First-principles data

| Crystal | Symmetry | Case | Method | Calculated bandgap [eV] |
|---|---|---|---|---|
| anti-K2NiF4-type Ca<sub>4</sub>Bi<sub>2</sub>O | - | +4.5% shear, axes [100] and [001] | LDA | 0.54 |
| Sn<sub>2</sub>C | I-4m2 | - | LDA | 0.00 |
| Y<sub>2</sub>H<sub>2</sub>SeS<sub>3</sub> | Pm | +0.75% [010] uniaxial strain | HSE06+D3(BJ) | 2.82 |
| LaMoN<sub>3</sub> | Pmc2<sub>1</sub> | uniaxial ε_[010] = +1.6%, ε<sub>⊥</sub> = 0 | r²SCAN | 1.07 |
| GeSi<sub>3</sub> | Pmmn | (001) biaxial strain, ε = +1.5% | MN12-SX | 0.79 |
| MgVO<sub>2</sub> | C2/m | -1% [100] uniaxial strain | r²SCAN | 1.60 |
| TaNi | P4/nmm | - | r2SCAN+SOC | 0.00 |
| LuGaAl<sub>2</sub>Se<sub>6</sub> | R3m | - | HISS | 1.79 |
| BeAu<sub>2</sub>SiS<sub>4</sub> | I-4 | - | HSE06 | 2.27 |
| TiNiCuAl | F-43m | (001) biaxial strain, ε = -1% | PBEsol | 0.00 |
| HfGaAl | Pmma | - | r²SCAN | 0.00 |
| AgAlSiTe2Se2 | C2 | - | r2SCAN+D4 | 1.98 |